Calculated properties

With r2SCAN, we obtain for Mn substituting for Na in Rb2NaInF6 [Fm-3m] (1 in 4) (remark: doubtful: the moment doesn't fit the electron count, so bands are partly filled on this k-mesh) a calculated widest DOS gap near the Fermi level E$_F$ of 2.911 eV and a calculated energy gap between occupied and unoccupied states of 0.000 eV.
Calculations on strontium pyrotantalate (Sr$_2$Ta$_2$O$_7$) [C2/m, No. 12] with r2SCAN yield a calculated band gap of 5.00 eV. Experiment gives Sr2Ta2O7 (Cmcm) a band gap of 4.6 eV (powder).